* a Si dangling bond (backed by two C and one N) with Al in place of the Si near the interface of nitrided SiO2 on 4H-SiC(11-20), 0.7 Å into the 4H-SiC from interface 2: HISS (remark: one site in one model; shallow levels aren't counted) stable charge with the Fermi level at the VBM of 4H-SiC 0.00 e, stable charge with the Fermi level at the CBM of 4H-SiC -1 e
* C_i near the Al2O3/4H-SiC(0001) interface, 4.4 Å into 4H-SiC from interface 1 (Si-face (0001), Al2O3/4H-SiC), 1 C + 2 Si bonds at q = +2, 1 C + 3 Si bonds at q = -2: r2SCAN (remark: one site in one model; shallow levels aren't counted) stable charge with the Fermi level at the VBM of 4H-SiC 2 e, stable charge with the Fermi level at the CBM of 4H-SiC -2 e